crystal & symmetry & system & functional & remark & gallium-69 contact hyperfine constant [MHz] & ⁶⁹Ga anisotropic hyperfine parameter b (A∥ = a + 2b) [MHz] \\
\hline
wurtzite GaN & P6$_3$mc, hexagonal & lithium at an interstitial site neighboring a manganese atom occupying a gallium lattice site, charge 0, spin 5/2, about Cs symmetry, nucleus: Ga with 4 N at 1.91 to 1.97 Å, 3.04 Å from the atom with the most spin & PBEsol on HSE06 geometries & the isotropic part lacks core polarization & 10.8 & 0.78 \\